Q: What does r²SCAN give for Sc4Rh7Ge6 [Im-3m]?
A: The phonon-limited resistivity at 300 K along the best direction in r2SCAN, with any correction for spin-orbit coupling is 42.02 μΩ cm.